Calculated properties

GaMoO4 (I41md)
functional: r²SCAN+U
volumetric mass density: 5.99 g/cm³
energy above the convex hull of competing phases: 20 meV atom⁻¹

CaMnGe2O6 (C2/c)
functional: r²SCAN+U
magnetic moment: 0.0 Bohr magnetons per atom

ZrNiGa (P-62m)
functional: DFT (r2SCAN)
formation energy per atom: -0.7 eV atom⁻¹

calcium magnesium oxide (CaMgO2) (Pmmn)
functional: DFT (r2SCAN)
G-modulus: 93 GPa
Young's modulus of elasticity: 226 GPa